DFT results

With DFT-r2SCAN, we obtain for an In atom (bonded to 6 O; 3.85 Å from the defect) at an O vacancy (charge +2; the missing O was bonded to 3 Ga; nearest metals Ga at 2.1 Å, Ga at 2.3 Å, Ga at 2.7 Å, Ga at 2.7 Å and Ga at 3.8 Å) in amorphous indium-gallium oxide (1:5 In:Ga) (remark: not checked against measurements; a learned potential made the glass; without the cell's charged background, about 0.2 eV higher per unit of positive charge; with the core hole its sign may differ) an initial-state In 1s core-level binding energy shift relative to the In average in the defect-free film of 0.37 eV and a defect-induced initial-state shift in the In 1s binding energy of the same atom of 0.56 eV.

With DFT-r2SCAN, we obtain for an In atom (bonded to 5 O; 3.11 Å from the defect) at an O vacancy (charge 0; the missing O was bonded to 2 In and 1 Zn; nearest metals In at 1.7 Å, In at 2.2 Å, Zn at 2.4 Å, In at 3.0 Å and In at 3.1 Å) in amorphous phase of In-Ga-Zn-O with 2:1:3 cation stoichiometry (remark: not checked against measurements; a learned potential made the glass; with the core hole its sign may differ) an initial-state In 1s core-level binding energy shift relative to the In average in the defect-free film of 0.31 eV and a defect-induced initial-state shift in the In 1s binding energy of the same atom of 0.01 eV.

Calculations on an In atom (with a share of the trapped electrons; neighbours O at 2.12, 2.13, 2.15 and 2.16 Å; nearest metal In at 2.84 Å; 2.08 Å from the defect) at an O vacancy (charge 0; the missing O was bonded to 3 In; nearest metals In at 1.4 Å, In at 2.1 Å, In at 2.2 Å, Ga at 3.1 Å and Zn at 3.3 Å) in amorphous phase of In-Ga-Zn-O with 2:3:1 cation stoichiometry with DFT-r2SCAN (remark: not checked against measurements; a learned potential made the glass; with the core hole its sign may differ) yield an initial-state In 1s core-level binding energy shift relative to the In average in the defect-free film of 0.28 eV and a defect-induced initial-state shift in the In 1s binding energy of the same atom of 0.56 eV.

Calculations on an In atom (bonded to 6 O; 3.90 Å from the defect) at an O vacancy (charge +2; the missing O was bonded to 2 In, 1 Ga and 1 Zn; nearest metals Zn at 2.2 Å, Ga at 2.3 Å, In at 2.5 Å, In at 2.5 Å and Ga at 3.2 Å) in amorphous phase of In-Ga-Zn-O with 4:1:1 cation stoichiometry with DFT-r2SCAN (remark: not checked against measurements; a learned potential made the glass; includes a lasting rearrangement of the glass; without the cell's charged background, about 0.2 eV higher per unit of positive charge; with the core hole its sign may differ) yield an initial-state In 1s core-level binding energy shift relative to the In average in the defect-free film of -0.32 eV and a defect-induced initial-state shift in the In 1s binding energy of the same atom of -0.16 eV.

With DFT-r2SCAN, we obtain for an In atom (bonded to 5 O; to 6 O without the defect; 2.35 Å from the defect) at an O vacancy (charge +2; the missing O was bonded to 4 In; nearest metals In at 2.3 Å, In at 2.4 Å, In at 2.5 Å, In at 2.8 Å and Zn at 3.4 Å) in amorphous indium-zinc oxide (2:1 In:Zn) (remark: not checked against measurements; a learned potential made the glass; without the cell's charged background, about 0.2 eV higher per unit of positive charge; with the core hole its sign may differ) an initial-state In 1s core-level binding energy shift relative to the In average in the defect-free film of 0.02 eV and a defect-induced initial-state shift in the In 1s binding energy of the same atom of 0.40 eV.

With DFT-r2SCAN, we obtain for an In atom (bonded to 4 O; to 6 O without the defect; 2.81 Å from the defect) at interstitial H (charge -1; as H on metal; nearest metals Zn at 1.7 Å, In at 2.0 Å, Zn at 2.7 Å, In at 2.8 Å and Zn at 2.9 Å) in amorphous In-Zn oxide (In:Zn = 1:2) (remark: not checked against measurements; a learned potential made the glass; usually not the lowest form at this charge; includes a lasting rearrangement of the glass; without the cell's charged background, about 0.2 eV higher per unit of positive charge; with the core hole its sign may differ) an initial-state In 1s core-level binding energy shift relative to the In average in the defect-free film of 0.38 eV and a defect-induced initial-state shift in the In 1s binding energy of the same atom of 0.48 eV.

With DFT-r2SCAN, we obtain for an In atom (bonded to 6 O; 3.83 Å from the defect) at an O vacancy (charge 0; the missing O was bonded to 2 In and 1 Zn; nearest metals In at 1.8 Å, Zn at 2.0 Å, In at 2.1 Å, In at 3.5 Å and Ga at 3.5 Å) in amorphous phase of In-Ga-Zn-O with 4:2:3 cation stoichiometry (remark: not checked against measurements; a learned potential made the glass; with the core hole its sign may differ) an initial-state In 1s core-level binding energy shift relative to the In average in the defect-free film of 0.03 eV and a defect-induced initial-state shift in the In 1s binding energy of the same atom of -0.03 eV.

With DFT-r2SCAN, we obtain for an In atom (with a share of the trapped electrons; neighbours O at 2.10, 2.32, 2.35, 2.39 and 2.47 Å; nearest metal Zn at 2.72 Å; 2.86 Å from the defect) at interstitial H (charge -1; as a hydroxyl; nearest metals Zn at 2.6 Å, In at 2.7 Å, Ga at 2.8 Å, In at 2.9 Å and In at 2.9 Å) in amorphous phase of In-Ga-Zn-O with 5:1:6 cation stoichiometry (remark: not checked against measurements; a learned potential made the glass; it may ionize in a larger cell; metals trap two of the electrons, and in HSE06 such forms are almost never as stable as charge +1; without the cell's charged background, about 0.2 eV higher per unit of positive charge; with the core hole its sign may differ) an initial-state In 1s core-level binding energy shift relative to the In average in the defect-free film of 0.16 eV and a defect-induced initial-state shift in the In 1s binding energy of the same atom of 0.15 eV.

With DFT-r2SCAN, we obtain for an In atom (bonded to 6 O; 3.53 Å from the defect) at an O vacancy holding two H (charge 0; as two H on metals; the missing O was bonded to 1 In and 2 Ga; nearest metals Ga at 2.1 Å, In at 2.1 Å, Ga at 2.4 Å, Ga at 3.2 Å and In at 3.7 Å) in amorphous In-Ga-Zn oxide (In:Ga:Zn = 3:2:1) (remark: not checked against measurements; a learned potential made the glass; with the core hole its sign may differ) an initial-state In 1s core-level binding energy shift relative to the In average in the defect-free film of 0.16 eV and a defect-induced initial-state shift in the In 1s binding energy of the same atom of -0.03 eV.

With DFT-r2SCAN, we obtain for an In atom (bonded to 4 O; to 5 O without the defect; 2.14 Å from the defect) at an O vacancy (charge +2; the missing O was bonded to 4 In; nearest metals In at 2.1 Å, In at 2.4 Å, In at 2.4 Å, In at 2.7 Å and In at 3.6 Å) in amorphous phase of In-Ga-Zn-O with 10:1:1 cation stoichiometry (remark: not checked against measurements; a learned potential made the glass; without the cell's charged background, about 0.2 eV higher per unit of positive charge; with the core hole its sign may differ) an initial-state In 1s core-level binding energy shift relative to the In average in the defect-free film of 0.81 eV and a defect-induced initial-state shift in the In 1s binding energy of the same atom of 0.57 eV.

With DFT-r2SCAN, we obtain for an In atom (neighbours O at 2.11, 2.14, 2.25, 2.30 and 2.47 Å; H at 1.84 Å; nearest metal In at 3.15 Å; 1.84 Å from the defect) at an O vacancy with one H 2.1 Å away (charge -1; as H on metal; the missing O was bonded to 3 In and 1 Zn; the metals nearest to the vacant site are Zn at 1.7 Å, In at 1.7 Å, In at 2.1 Å, In at 2.6 Å and Zn at 3.6 Å) in amorphous In-Ga-Zn oxide (In:Ga:Zn = 2:1:2) (remark: not checked against measurements; a learned potential made the glass; it may ionize in a larger cell; metals trap two of the electrons, and in HSE06 such forms are almost never as stable as charge +1; without the cell's charged background, about 0.2 eV higher per unit of positive charge; with the core hole its sign may differ) an initial-state In 1s core-level binding energy shift relative to the In average in the defect-free film of -0.04 eV and a defect-induced initial-state shift in the In 1s binding energy of the same atom of -0.32 eV.

With DFT-r2SCAN, we obtain for an In atom (bonded to 5 O; to 6 O without the defect; 3.88 Å from the defect) at an O vacancy with one H 4.8 Å away (charge -1; as H on metal; the missing O was bonded to 1 In and 2 Zn; the metals nearest to the vacant site are In at 1.4 Å, Zn at 2.0 Å, Zn at 2.5 Å, Zn at 3.1 Å and Zn at 3.3 Å) in amorphous phase of In-Ga-Zn-O with 1:1:2 cation stoichiometry (remark: not checked against measurements; a learned potential made the glass; metals trap two of the electrons, and in HSE06 such forms are almost never as stable as charge +1; without the cell's charged background, about 0.2 eV higher per unit of positive charge; with the core hole its sign may differ) an initial-state In 1s core-level binding energy shift relative to the In average in the defect-free film of 0.28 eV and a defect-induced initial-state shift in the In 1s binding energy of the same atom of -0.20 eV.

With DFT-r2SCAN, we obtain for an In atom (bonded to 5 O; 3.37 Å from the defect) at interstitial H (charge -1; as H on metal; nearest metals Ga at 1.8 Å, In at 1.9 Å, Zn at 3.0 Å, In at 3.4 Å and In at 3.4 Å) in amorphous phase of In-Ga-Zn-O with 3:1:1 cation stoichiometry (remark: not checked against measurements; a learned potential made the glass; usually not the lowest form at this charge; without the cell's charged background, about 0.2 eV higher per unit of positive charge; with the core hole its sign may differ) an initial-state In 1s core-level binding energy shift relative to the In average in the defect-free film of -0.03 eV and a defect-induced initial-state shift in the In 1s binding energy of the same atom of -0.23 eV.

With DFT-r2SCAN, we obtain for an In atom (bonded to 5 O; 2.69 Å from the defect) at interstitial H (charge +1; as a hydroxyl; nearest metals Zn at 2.3 Å, Zn at 2.3 Å, In at 2.5 Å, In at 2.6 Å and In at 2.7 Å) in amorphous In-Zn oxide (In:Zn = 5:1) (remark: not checked against measurements; a learned potential made the glass; without the cell's charged background, about 0.2 eV higher per unit of positive charge; with the core hole its sign may differ) an initial-state In 1s core-level binding energy shift relative to the In average in the defect-free film of 0.10 eV and a defect-induced initial-state shift in the In 1s binding energy of the same atom of 0.10 eV.

With DFT-r2SCAN, we obtain for an In atom (bonded to 5 O; to 6 O without the defect; 2.66 Å from the defect) at an O vacancy (charge +2; the missing O was bonded to 4 In; nearest metals In at 2.3 Å, In at 2.3 Å, In at 2.5 Å, In at 2.7 Å and Ga at 3.8 Å) in amorphous indium-gallium oxide (2:1 In:Ga) (remark: not checked against measurements; a learned potential made the glass; without the cell's charged background, about 0.2 eV higher per unit of positive charge; with the core hole its sign may differ) an initial-state In 1s core-level binding energy shift relative to the In average in the defect-free film of 0.00 eV and a defect-induced initial-state shift in the In 1s binding energy of the same atom of -0.23 eV.

With DFT-r2SCAN, we obtain for an In atom (bonded to 6 O; 3.24 Å from the defect) at interstitial H (charge -1; as H on metal; nearest metals In at 1.9 Å, In at 2.0 Å, Ga at 2.7 Å, In at 3.2 Å and In at 3.2 Å) in amorphous indium-gallium oxide (3:1 In:Ga) (remark: not checked against measurements; a learned potential made the glass; usually not the lowest form at this charge; includes a lasting rearrangement of the glass; without the cell's charged background, about 0.2 eV higher per unit of positive charge; with the core hole its sign may differ) an initial-state In 1s core-level binding energy shift relative to the In average in the defect-free film of -0.19 eV and a defect-induced initial-state shift in the In 1s binding energy of the same atom of 0.19 eV.